DFT results

Formula  Symmetry  System  Method  Result
orthorhombic Sm3Rh4As4  Immm, No. 71  -  r²SCAN, with independent particles  optical constant k of the film at 193 nm 1.91; film n at 193 nm 1.82
hexagonal Sm2NiP2  P6_3/mmc, No. 194  -  DFT (r2SCAN)  formation energy -1.5 eV/atom
hexagonal CaP  P-62m, No. 189  temperature: 300, mass of: P, mass: 121.8  Boltzmann equation in r²SCAN, with P's mass set to 121.8  orientation-averaged phonon thermal conductivity at 300 K from the Boltzmann transport equation using r²SCAN and a modified mass for one element 5.19 W m⁻¹ K⁻¹; lattice thermal conductivity along the most conductive direction at 300 K (BTE, r2SCAN, atomic mass of one element changed) 5.28 W m⁻¹ K⁻¹; r2SCAN BTE phonon thermal conductivity κ_ph in the direction of poorest heat conduction at 300 K, with one element assigned a different mass 5.01 W m⁻¹ K⁻¹; r2SCAN-BTE phonon thermal conductivity anisotropy factor (highest/lowest direction) at 300 K after changing the atomic mass of one element 1.05; κ_lat (avg., isotopically pure, 300 K, r2SCAN-BTE, mass of one element modified) 5.21 W m⁻¹ K⁻¹; mean relative phonon linewidth at 300 K (BTE, r2SCAN, one element's mass changed) 1.60 %
rhombohedral Sc2Zn15Al2  R-3m, No. 166  -  DFT (r2SCAN)  magnetization M 0.0 μB per atom